First-principles data

r²SCAN+U run on BaNi3(CO3)4 (R32) finished: Ni NQCC (absolute value) = 5.79 MHz, highest ν_NQR(Ni) = 2.90 MHz
r²SCAN run on BaCo2Ga6Al3 (P6/mmm) finished: Co NQCC (absolute value) = 17.0 MHz, highest ν_NQR(Co) = 3.64 MHz, principal EFG component Vzz at the Ga site = -4.26 ×10²¹ V/m², ηQ(Ga) = 0.76, Ga NQCC (absolute value) = 17.6 MHz, highest ν_NQR(Ga) = 9.62 MHz
r²SCAN run on MnPt8Al2 (C2/m) finished: Al NQCC (absolute value) = 5.09 MHz, highest ν_NQR(Al) = 1.51 MHz
r²SCAN run on Ca2HfTiP4 (P2/m) finished: Ti NQCC (absolute value) = 7.12 MHz, highest ν_NQR(Ti) = 1.52 MHz
r²SCAN run on MgZr2In5 (Pbam) finished: Zr NQCC (absolute value) = 2.08 MHz, highest ν_NQR(Zr) = 0.551 MHz
r²SCAN run on Ba3SrGa (P42/mnm) finished: Ga NQCC (absolute value) = 24.6 MHz, highest ν_NQR(Ga) = 12.3 MHz
r²SCAN+U run on KV(CO3)(PO4) (P21) finished: V NQCC (absolute value) = 8.27 MHz, highest ν_NQR(V) = 1.75 MHz, principal EFG component Vzz at the C site = 2.74 ×10²¹ V/m², ηQ(C) = 0.64, principal EFG component Vzz at the P site = -2.15 ×10²¹ V/m², ηQ(P) = 0.79
r²SCAN run on ZrPdGe (Pnma) finished: Pd NQCC (absolute value) = 22.3 MHz, highest ν_NQR(Pd) = 6.11 MHz, principal EFG component Vzz at the Ge site = 5.49 ×10²¹ V/m², ηQ(Ge) = 0.12, Ge NQCC (absolute value) = 26.0 MHz, highest ν_NQR(Ge) = 4.33 MHz
r²SCAN run on Mn3VS8 (P63mc) finished: V NQCC (absolute value) = 2.37 MHz, highest ν_NQR(V) = 0.507 MHz
r²SCAN run on Ba(AsF6)(BF4) (Pnma) finished: B NQCC (absolute value) = 0.036 MHz, highest ν_NQR(B) = 0.020 MHz, principal EFG component Vzz at the As site = -2.97 ×10²¹ V/m², ηQ(As) = 0.03, As NQCC (absolute value) = 22.3 MHz, highest ν_NQR(As) = 11.2 MHz
r²SCAN run on ScCoSi2 (Pnma) finished: Co NQCC (absolute value) = 24.7 MHz, highest ν_NQR(Co) = 5.12 MHz
r²SCAN run on BaNiSc2S4 (Cmcm) finished: Ni NQCC (absolute value) = 11.1 MHz, highest ν_NQR(Ni) = 5.56 MHz, principal EFG component Vzz at the Sc site = -1.44 ×10²¹ V/m², ηQ(Sc) = 0.99, Sc NQCC (absolute value) = 7.67 MHz, highest ν_NQR(Sc) = 1.47 MHz
r²SCAN+U run on BaNbV2O8 (C2/m) finished: Nb NQCC (absolute value) = 42.5 MHz, highest ν_NQR(Nb) = 7.07 MHz, principal EFG component Vzz at the V site = 1.57 ×10²¹ V/m², ηQ(V) = 0.04, V NQCC (absolute value) = 1.98 MHz, highest ν_NQR(V) = 0.424 MHz
r²SCAN run on Cu3Zn2Ga (Cmmm) finished: Ga NQCC (absolute value) = 7.58 MHz, highest ν_NQR(Ga) = 3.80 MHz
r²SCAN run on Ba2Nb2TeO10 (Pbca) finished: Nb NQCC (absolute value) = 45.3 MHz, highest ν_NQR(Nb) = 7.09 MHz, principal EFG component Vzz at the Te site = -14.1 ×10²¹ V/m², ηQ(Te) = 0.20
r²SCAN run on CaNiZnGe2 (I-4m2) finished: Ni NQCC (absolute value) = 5.19 MHz, highest ν_NQR(Ni) = 2.59 MHz, principal EFG component Vzz at the Zn site = -0.40 ×10²¹ V/m², ηQ(Zn) = 0.00, Zn NQCC (absolute value) = 1.19 MHz, highest ν_NQR(Zn) = 0.356 MHz
r²SCAN run on CuScS2 (C2/m) finished: Sc NQCC (absolute value) = 2.29 MHz, highest ν_NQR(Sc) = 0.468 MHz
r²SCAN run on Sr2IrNbO6 (C2/m) finished: Nb NQCC (absolute value) = 5.28 MHz, highest ν_NQR(Nb) = 0.879 MHz
r²SCAN run on Mn4Co2GeSi (P-4m2) finished: Ge NQCC (absolute value) = 5.31 MHz, highest ν_NQR(Ge) = 0.884 MHz, principal EFG component Vzz at the Si site = 0.13 ×10²¹ V/m², ηQ(Si) = 0.00
r²SCAN+U run on Ba2CuSn2F14 (C2/c) finished: Cu NQCC (absolute value) = 80.2 MHz, highest ν_NQR(Cu) = 45.9 MHz, principal EFG component Vzz at the Sn site = 7.17 ×10²¹ V/m², ηQ(Sn) = 0.57
r²SCAN run on KCu2VSe4 (Ama2) finished: V NQCC (absolute value) = 0.867 MHz, highest ν_NQR(V) = 0.184 MHz
r²SCAN+U+rVV10 run on Cs2InTiCl6 (Immm) finished: In NQCC (absolute value) = 10.7 MHz, highest ν_NQR(In) = 1.77 MHz, principal EFG component Vzz at the Ti site = 8.68 ×10²¹ V/m², ηQ(Ti) = 0.08, Ti NQCC (absolute value) = 51.9 MHz, highest ν_NQR(Ti) = 11.1 MHz
r²SCAN+rVV10 run on Cs2NbI4Cl2 (I4/mmm) finished: Nb NQCC (absolute value) = 20.7 MHz, highest ν_NQR(Nb) = 3.45 MHz, principal EFG component Vzz at the I site = 29.5 ×10²¹ V/m², ηQ(I) = 0.22, I NQCC (absolute value) = 491 MHz, highest ν_NQR(I) = 146 MHz
r²SCAN+rVV10 run on C6H8MnN8O4 (Pnnm) finished: O NQCC (absolute value) = 7.45 MHz, highest ν_NQR(O) = 2.13 MHz